* wurtzite aluminum nitride, Os atom occupying an Al lattice site (Os_Al), N↑ − N↓ equivalent to 1 μB at q = +2 and 0 μB at q = +1: DD-r2SCAN transition level above valence band (+2/+1) 1.82 eV, transition level below conduction band (+2/+1) 4.83 eV
* gas-phase dissociative ionization e⁻ + NbCl4(NEtMe) → NbCl4 + NEtMe⁺ (rearranged) + 2 e⁻: B2GP-PLYP-D3(BJ)//ωB97X-D3(BJ) (remark: not checked against measurements) thermochemical threshold energy at 0 K 7.94 eV
* β-phase Ga2O3(010) surface after hydroxylation, with areal densities of 5.8 nm⁻² for terminal OH and 5.8 nm⁻² for bridging OH, reaction O-H* + In(NMe2)3 → O-In(NMe2)2* + HNMe2 (first ligand exchange), periodic surface cell, 1.37 nm²: rev-vdW-DF2//r2SCAN+rVV10 (remark: not checked against measurements; a more strongly bound state lies off this path) adsorption energy before reaction (negative if bound) -1.84 eV
* gaseous Ni(Me-amd)2, name: bis(N,N'-dimethylacetamidinato)nickel: ωB97M-V//ωB97X-D3(BJ) electronic energy of the triplet relative to the singlet 0.27 eV
* regular Si-Si bond with an added N atom near the SiO2/Si(001) interface, depth in a-SiO2 = 0.2 Å, relative to interface 2: HSE (remark: one site in one model; its rebonding leaves an atom further out short of a bond; not checked against measurements) binding energy (positive if bound) relative to a free N atom (Fermi level at the CBM of Si) 5.12 eV
* near-interface V_O–S defect in the o-Hf0.5Zr0.5O2(100)/a-SiO2 stack, depth into orthorhombic Hf0.5Zr0.5O2 from interface 1: 0.3 Å: r²SCAN (remark: one site in one model; not checked against measurements) passivation reaction energy (negative if exothermic) exchanging atoms with orthorhombic S8 (Fermi level at mid-gap of orthorhombic Hf0.5Zr0.5O2) 0.69 eV, passivation reaction energy (negative if exothermic) from H2S, releasing H2 (Fermi level at mid-gap of orthorhombic Hf0.5Zr0.5O2) 0.97 eV
* polar o-phase (Pca21) Hf0.5Zr0.5O2 (111) layer between two grounded Rh (111) contacts, 6 cation planes thick, ordered alloy, fcc Rh strained to fit the film, abrupt single-domain model, polarization counted from cubic fluorite, with 1/2 O removed for each outermost cation at its top interface, polarized away from the top interface: LDA on r2SCAN+rVV10 geometries (remark: not checked against measurements; includes any change in the interface's reconstruction) energy change from the stoichiometric interface (relative to O2 at 0 K, uncorrected) 3.50 eV per O removed
* non-crystalline Zr2Al2O7, one Ne atom, deepest energy well in a single cell, centered 2.26 Å from the closest atom of the undisturbed matrix, with a closest contact of 2.45 Å between Ne and O: r2SCAN+rVV10 (remark: not checked against measurements; a learned potential made the glass) solution energy (from the free gas, negative if bound) 0.27 eV, zero-point correction to the solution energy 0.03 eV
* interfacial Si dangling bond with two Si and one Ge neighbours at HfO2/SiO2 on Si0.5Ge0.5(001) coherently strained to Si, 0.6 Å into the Si0.5Ge0.5 from interface 4, the lower (001) face of Si0.5Ge0.5 against SiO2, total charge +1, reaction: Si-H + H on an anion → bare Si + H2: HSE06 + transition-state theory with a kT/h prefactor (remark: one path at one site in one model; this method missed its lab check) log10 of the zero-point-corrected reverse rate per second (at 125 °C) 8.5, log10 of the zero-point-corrected reverse rate per second (at 400 °C) 10.5
* aqueous-phase silicon–nitrogen bond hydrolysis assisted by NH3 in silicon nitride modeled as the Si(OH)2F-NHSiH3 cluster, 1 M etchant, 3 more waters treated explicitly, associative channel: LC-ωPBE-D3(BJ)/SMD//B3LYP-D4 (remark: this method missed its lab check; the change with temperature is unreliable; ωB97M-V's Si-N barriers are far below those from measured etch rates) log10 of the Eyring rate per bond in s⁻¹ (80 °C, 1 mol/L of etchant) 5.2
* single F atom on free-standing single-layer 1H-WSe2 with a monovacancy in the upper Se plane, landing site on approach from below: HSE06-D3(BJ) on r2SCAN+rVV10 geometries net spin moment 1 μB, computed gap between the filled and empty levels at Γ (in a periodic sheet of 80 atoms) 1.01 eV
* free-standing (100) slab of polar orthorhombic (Pca21) ZrO2 with 6 cation layers, polarization axis c, 1×2 in-plane supercell, no surface passivation, 2 Zr replaced by Sm plus 1 O vacancy per 51 Å², substitution one cation layer below the outermost: one-shot HSE06 on r2SCAN+rVV10 orbitals and geometries (remark: not checked against measurements) solution energy (taking up bixbyite Sm2O3 and giving off monoclinic ZrO2) 0.573 eV per Sm
* diamond-cubic Ge (Fd-3m), Te on Ge's site, neutral: r2SCAN + T-matrix and Boltzmann transport (remark: this method missed its lab check; sensitive to a small gap between the defect's levels) threshold defect concentration (lowering the lattice thermal conductivity at 300 K by 10%) 1.1e+19 cm⁻³, threshold defect concentration (lowering the lattice thermal conductivity at 300 K by 50%) 2e+20 cm⁻³
* amorphous mixed oxide of indium, gallium and zinc in the atomic proportions 3:1:1, Ga atom (bonded to 5 O; 3.18 Å from the defect) at an O vacancy holding one H (charge +1; as H on metal; the missing O was bonded to 3 In and 1 Zn; nearest metals In at 2.1 Å, In at 2.2 Å, Zn at 2.2 Å, In at 2.4 Å and Ga at 2.9 Å): LAK on r2SCAN geometries (remark: such values missed their lab check; a learned potential made the glass) quadrupole coupling C_Q of ⁷¹Ga 10.6 MHz
* lanthanum and silicon co-doped monoclinic HfO2 (P21/c) on 12.5% and 6.25% of cation sites respectively, with 3.12% of O sites vacant for charge compensation, stress-free, Hf26La4Si2O62 SQS supercell, one configuration: GGA-PBEsol (remark: a more distorted form of the stress-free monoclinic phase is lower) mean static permittivity (at fixed strain) 18.5, lowest principal static permittivity (at fixed strain) 16.5, middle principal static permittivity (at fixed strain) 18.2, highest principal static permittivity (at fixed strain) 20.7
* C-doped AlP (F-43m, 3.8×10²⁰ cm⁻³, 1.56% of Al sites substituted), periodic charge-neutral doping, pristine r2SCAN lattice constants, SOC not included: TASK on r2SCAN geometries (remark: not checked against measurements; other states lie between the host-like edges) computed change in the band gap on doping (between the host-like band edges) -0.026 eV
* cubic rhodium (Fm-3m), foreign Ru atom on the (111) crystal face, Ru dopant occupying a surface Rh lattice site at the step foot, one dopant per 8.0 Å step length, non-reconstructed (332) vicinal slab, 12.3 Å terraces, close-packed B-step with a triangular microfacet: RPBE on rescaled PBEsol geometries (remark: relaxed with another moment than this method's) magnetic moment of Ru 0.0 μB
* MgO (Fm-3m), Ga on Mg's site next to Li on Mg's site, charge +1, spin 1/2, about Cs symmetry, nucleus: O with 6 Mg at 2.07 to 2.13 Å, 2.94 Å from the atom with the most spin, mean of 2 alike: HSE (remark: HSE06, which gave the structure, may spread the hole too far) principal ¹⁷O hyperfine value (smallest in size) 3.49 MHz, principal ¹⁷O hyperfine value (middle in size) 3.53 MHz, principal ¹⁷O hyperfine value (largest in size) -11.5 MHz, core-polarization part of the isotropic ¹⁷O hyperfine coupling 4.02 MHz
* thermal ALD of Ni on Ni(111) from Ni(tmeda)Cl2, then O2, then CH3OH, doses: 10 Pa for 2 s then 100 Pa for 10 s then 100 Pa for 10 s, with 5 s purges, tmeda: tetramethylethylenediamine: a mean-field microkinetic model on RPBE//rev-vdW-DF2 (worse than guessing on published processes) (remark: this model missed its lab check; the model has no sink for the precursor's carbon, so any that stays limits growth; the precursor may be bound too weakly, as this method favours another spin; no growth of Ni, with solid C favoured; that may be false, as this functional puts deposition too far uphill) net Ni growth per cycle (200 °C) 0.00 atoms/nm², net Ni growth per cycle (300 °C) 0.00 atoms/nm²
* cubic zirconium carbide (Fm-3m), Re diffusion by exchange with a vacancy, replacing zirconium, with a zirconium-site vacancy as its partner: r²SCAN (remark: this method missed its lab check; a lower path may be missing) activation energy of diffusion at a fixed vacancy concentration 3.99 eV
* H⁺-consuming complexation of aqueous [Ru(OH)4(H2O)2] by HSO4⁻ yielding [RuO(SO4)(H2O)4] and H2O, ligand, in any protonation state: sulfate: LC-ωPBE-D3(BJ)/SMD//B3LYP-D4 with no outer waters and a literature proton hydration energy (remark: not checked against measurements, and ωB97M-V/SMD's mean absolute error on binding constants is 9.3 log units) log10 of the equilibrium constant at 25 °C 9.2
* rearranged form of bare β-Si3N4(0001), after adsorbing 12.0 Cl per nm², reaction Cl(g) → Cl(surface), 1.50 nm² cell: rev-vdW-DF2//r2SCAN+rVV10 (remark: not checked against measurements; a rebuilt layer, which a real surface needn't reach; its edge-sharing tetrahedra may be unusually reactive) mean reaction energy (from zero up to this coverage) -2.84 eV
* I-doped β-Ga2O3 (C2/m, 5.56% of O sites substituted, 3.2×10²¹ cm⁻³), periodic charge-neutral dopants, site bordering 3 Ga (1 fourfold-coordinated), lattice of the undoped crystal from r2SCAN, no spin-orbit coupling: TASK on r2SCAN geometries (remark: not checked against measurements; the valence band edge is ill-defined) shift on doping of the lowest level into which the valence band edge splits -0.277 eV, spectral weight of the lowest level into which the valence band edge splits 48 %, shift on doping of the second-lowest level into which the valence band edge splits 1.108 eV, spectral weight of the second-lowest level into which the valence band edge splits 26 %
* 2H-MoTe2 (P63/mmc) with Os on 4.17% of the Mo sites (5.4×10²⁰ cm⁻³), bulk layered crystal, periodic array of neutral dopants, at the undoped r2SCAN+rVV10 lattice, site symmetry mm2, no spin-orbit coupling: TASK on r2SCAN+rVV10 geometries (remark: not checked against measurements) shift on doping of the fourth-lowest level into which the conduction band edge splits 0.127 eV, spectral weight of the fourth-lowest level into which the conduction band edge splits 24 %
* cubic aluminum antimonide (F-43m), (110) cleavage, aluminum and antimony in the top layer of each fracture surface, split between planes spaced 2.18 Å apart: r²SCAN (remark: on a k-mesh that may miss the band edges) computed band gap (rigidly separated, far apart) 0.48 eV
* bare Ta(110), ordered monolayer of the thiol C12H23F3S (R-SH → RS* + ½ H2, R = 12,12,12-trifluorododecyl): BEEF-vdW on rev-vdW-DF2 geometries (remark: this kind of calculation missed its lab check) packing density with the lowest energy per molecule (out of 3.26, 3.72 and 4.35) 3.26 molecules/nm²
* GaN(10-10) whose top Ga and N atoms each bear one F and one H respectively, after adsorbing 2.0 HF per nm², 0.99 nm^2 surface supercell: r2SCAN+rVV10 mean Bader charge (added H bonded to 1 F) 0.76 e, mean H-F bond length (added H bonded to 1 F) 0.946 Å
* SiI3N(C(CH3)(NCH3))(CH3) adsorbed on Ni/Si-terminated NiSi(010) (axes b < a < c): rev-vdW-DF2 (remark: a lower, chelated state may have been missed) shortest bond from adsorbate N to surface Si 1.76 Å, shortest bond from adsorbate C to surface Si 2.03 Å, shortest bond from adsorbate I to surface Ni 2.63 Å, longest C-N bond length within the adsorbate 1.54 Å, C-C bond length within the adsorbate 1.53 Å, N-Si bond length within the adsorbate 1.72 Å
* Al at the coincidence interface of Mo(110) with Ti(0001), one solute atom per 1.05 nm², matched at 15:14 surface cells, rotated by 0.4°, Ti strained by 1.4% and -0.6%: r²SCAN (remark: not checked against measurements; an idealized interface, with no sites tried inside the Ti; the partner has distorted; a lower, rearranged form isn't counted; may depend strongly on the coverage) segregation energy from a substitutional site in bulk Mo (negative if bound) (most stable site) -0.55 eV
* amorphous oxide of Ga and Zn in the atomic ratio 1:2, O atom (bonded to 1 Ga and 3 Zn at 1.87 to 2.08 Å), quenched sample no. 5, free of defects: r²SCAN (remark: such values missed their lab check; a learned potential made the glass) quadrupole coupling C_Q of ¹⁷O -3.63 MHz, field-gradient asymmetry η 0.41
* amorphous mixed oxide of indium, gallium and zinc in the atomic proportions 2:3:1, Zn atom (bonded to 4 O; 3.27 Å from the defect) at an O vacancy (charge +2; the missing O was bonded to 2 In and 1 Ga; nearest metals In at 2.1 Å, In at 2.4 Å, Ga at 2.8 Å, Ga at 3.1 Å and Zn at 3.3 Å): LAK on r2SCAN geometries (remark: such values missed their lab check; a learned potential made the glass; includes a lasting rearrangement of the glass) quadrupole coupling C_Q of ⁶⁷Zn 22.9 MHz
* ferroelectric Pca2_1 Hf0.5Zr0.5O2(001) film sandwiched between W(110) electrodes under short-circuit conditions, 8 cation planes thick, ordered alloy, bcc W strained to fit the film, abrupt single-domain model, polarization counted from cubic fluorite, with 1/2 O removed for each outermost cation at its top interface, polarized toward the top interface: LDA on r2SCAN+rVV10 geometries (remark: the same calculation in HSE06 missed its lab check) electron barrier (interface that the polarization points toward) 0.90 eV